Simulation summary

ZnO (zinc(II) oxide), indium-vacancy pair (In(Zn)–V(Zn)), charge 0, spin 1/2, about C1 symmetry, nucleus: Zn with 4 O at 1.96 to 1.98 Å, 4.8 Å from the atom with the most spin; PBEsol on HSE06 geometries (remark: the isotropic part lacks core polarization); ⁶⁷Zn Fermi contact parameter a -2.88 MHz; axial hyperfine parameter b(⁶⁷Zn) (where A∥ = a + 2b) 0.44 MHz
Co (Fm-3m), Sc on Co's site; RPBE (remark: this method missed its lab check); ΔEf at a hydrostatic volume change ΔV/V0 = -1.5% 150 meV; ΔEf at a hydrostatic volume change ΔV/V0 = +1.5% -148 meV; formation energy relative to the unstrained crystal at -2% biaxial strain in the (111) plane 292 meV; formation energy relative to the unstrained crystal at +2% biaxial strain in the (111) plane -284 meV; strain-induced shift in formation energy, uniaxial stress along [100], ε = -1% 26 meV; strain-induced shift in formation energy, uniaxial stress along [100], ε = +1% -27 meV
Ti-site-substituted SrTiO3 in the perovskite structure (1 Zr per 4 f.u.), biaxially strained (111) film, ε = +2%, space group P1; r²SCAN+rVV10 (remark: not checked against measurements; for one orientation of the dopants); largest deviation of O from its ideal lattice site 0.36 Å
amorphous In-Ga mixed oxide with a molar In-to-Ga ratio of 3:1, O atom (bonded to 3 In; 3.47 Å from the defect) at an O vacancy (charge +2; the missing O was bonded to 2 In and 1 Ga; nearest metals In at 2.5 Å, In at 2.6 Å, Ga at 2.9 Å, Ga at 3.1 Å and In at 3.5 Å); r2SCAN (remark: not checked against measurements; a learned potential made the glass; without the cell's charged background, about 0.2 eV higher per unit of positive charge; with the core hole its sign may differ); O 1s BE shift (initial state only) vs. mean O BE of the defect-free film -0.04 eV; initial-state ΔBE(O 1s) vs. the same atom without the defect -0.04 eV